Computed values

Within MACE-MPA-0 (machine-learned potential), TiTaRu2 [P4/mmm, tetragonal] is found to have an isotropic shear modulus μ (Hill approximation) of 58.77 GPa, an aggregate Young's modulus Y (VRH) of 162.2 GPa, a single-crystal elastic constant C11 of 324.5 GPa, a single-crystal elastic constant C12 of 159.6 GPa, a single-crystal elastic constant C13 of 203.1 GPa and a single-crystal elastic constant C33 of 249.3 GPa. Within LDA, MnFe2Pd4Ni5 [Pmm2] (-2% biaxial strain in the (001) plane) is found to have an electronic density of states near the Fermi level (within about 0.4 eV) of 0.999 states/eV per atom, a DOS spin polarization near EF of -33.04 % and a largest on-site spin moment of 3.310 μB.